{"formula": "W on Hf's site near the interface of amorphous HfO2 on monolayer WS2", "case": "2.2 Å into the amorphous HfO2 from interface 1, at a site bonded to 7 O", "xc": "HSE06+D3(BJ)", "remark": "one site in one model; a metastable level; the defect moves or rebonds away from this site; this method missed its lab check", "trap energy above the valence band of 1L WS₂, 0/-1 transition [eV]": 1.96, "(0/-1) transition level below the conduction band minimum of monolayer WS₂ [eV]": 0.11, "thermodynamic charge-state transition energy (0/-1) measured from the valence band top of amorphous HfO₂ [eV]": 3.23, "CTL (0/-1) depth below the a-HfO₂ CBM [eV]": 2.33}